r2SCAN run on V5MoMn4 [P4/mmm] finished: field gradient Vzz (Mo) = 6.27 ×10²¹ V/m², field gradient's asymmetry (Mo) = 0.00, quadrupole coupling size (Mo) = 3.33 MHz, highest NQR line (Mo) = 1.00 MHz
r²SCAN+rVV10 run on Ba2CeZnS5 [Cmc21] finished: electrons per atom (filled shells, Ba 5p) = 6.0, band centre from the valence band top (filled shells, Ba 5p) = -11.71 eV, electrons per atom (filled shells, Ce 5d) = 2.2, electrons per atom (filled shells, Ce 4f) = 1.0, band centre from the valence band top (filled shells, Ce 4f) = -0.96 eV, electrons per atom (filled shells, Zn 3d) = 10
r²SCAN shifted to the HSE06 gap run on In2ZrF11 [Ibam, No. 72] finished: onset of direct absorption at 1 per μm = 3.12 eV, theoretical onset above band gap = 0.11 eV, onset of direct absorption at 10 per μm = 3.35 eV, direct absorption at 589 nm = 0.00 per μm, efficiency of an ideal solar cell 0.5 μm thick by direct absorption = 3.1 %
r2SCAN run on SbP3O9 [Cc] finished: elastic constant (C46) = 10.4 GPa
r2SCAN run on Pt2VAl [P4/mmm] finished: absorption of a small sphere in water (400 to 700 nm) = 11 μm²/μm³, absorption of a small sphere in water (700 to 1350 nm) = 4.6 μm²/μm³
r²SCAN+rVV10 shifted to the HSE06 gap run on ordered CsBr0.2Cl0.8 [I4/m, No. 87] finished: onset of direct absorption at 1 per μm = 5.98 eV, theoretical onset above band gap = 0.21 eV, onset of direct absorption at 10 per μm = 6.51 eV, direct absorption at 589 nm = 0.00 per μm, efficiency of an ideal solar cell 0.5 μm thick by direct absorption = 0.0 %
r2SCAN run on ZrGe2O6 [P-31m, No. 162] finished: field gradient Vzz (Zr) = -4.59 ×10²¹ V/m², field gradient's asymmetry (Zr) = 0.00, quadrupole coupling size (Zr) = 19.6 MHz, highest NQR line (Zr) = 5.87 MHz, field gradient Vzz (Ge) = 1.48 ×10²¹ V/m², field gradient's asymmetry (Ge) = 0.00
r2SCAN run on Sc4MoRu5 [P4/mmm] finished: states at the Fermi level per eV per atom of its element (Sc 3d) = 0.29, states at the Fermi level per eV per atom of its element (Mo 4d) = 0.90, states at the Fermi level per eV per atom of its element (Ru 4d) = 0.46
r2SCAN run on Na2Ag2NpS4 [C2/m] finished: net moment = 0.00 μB/atom
HSE06 run on Pm2Cl3 [C2/m, No. 12] (remark: 4f levels left out) finished: theoretical band gap = 1.08 eV
r²SCAN+rVV10 run on RaCdOTe [P63mc, No. 186] finished: theoretical band gap = 1.93 eV
r2SCAN run on LaTcRhSi2 [I-4m2, No. 119] finished: energy of formation = -0.94 eV/atom